## ZrTiC [F4̄3m], neutral C vacancy, C-rich
r²SCAN results
energy of formation: 3.32 eV

## CuMg₂InTe₄ [I4̄]
r2SCAN+rVV10 results
formation enthalpy: -0.66 eV atom⁻¹

## Sr₃GaN₃(001) surface [P2₁/c]
r2SCAN+rVV10 results
specific surface energy: 1.04 J m-2

## CeTh₇O₁₆ [C2/m]
r²SCAN results
low-frequency dielectric constant: 22.1

## SnGeO₂F₄ [P2₁/c]
r2SCAN+rVV10 results
formation enthalpy: -2.31 eV atom⁻¹

## KHTe₂O₆F₂(010) surface [P1̄]
r2SCAN+rVV10 results
remark: may be polar
specific surface energy: 0.77 J m-2

## CoRh₂ [Immm]
r²SCAN results
atomic volume: 13.2 Å³ per atom

## Pd₂GeSb [P2₁/m]
r²SCAN results
modulus of rigidity: 26 GPa
E: 73 GPa

## Ti2Al3N [P63/mmc]
PBEsol results
magnetic moment per atom: 0.00 μB per atom

## NaZr₃Se₆ [P3̄1m]
r²SCAN results
bulk modulus B: 27 GPa

## NaBiS₂ [C2/c]
HSE06 with spin-orbit coupling results
offset of the lowest direct bandgap above the fundamental bandgap (HSE06 hybrid functional with spin–orbit interaction): 0.12 eV
E_g(HSE06) − E_g(HSE06+SOC): 0.78 eV

## LuZrCo₂Si₂ [P2₁/m]
PBEsol results
density: 8.24 g cm⁻³
formation energy with respect to competing phases: 11 meV per atom
total density of states (TDOS) at E_F: 0.49 per eV per atom

## Ni₆Mo₂Sb₂O₁₇ [R32]
r2SCANh results
remark: the magnetic order is undecided
magnetic moment per atom: 0.00 μB per atom

## GdGa₁₅As₁₆(310) surface [I4̄3m]
r²SCAN results
specific surface energy: 0.92 J m-2

## HgAl₂S₄(110) surface [I4̄2m], slab: large
the study of adsorption in HSE06 (starting from r2SCAN+rVV10's structures) results
E_ads of CO (HSE06): -0.07 eV

## Zr₆TaAlC₈ [Fm3̄m]
r²SCAN results
magnetic moment per atom: 0.00 μB per atom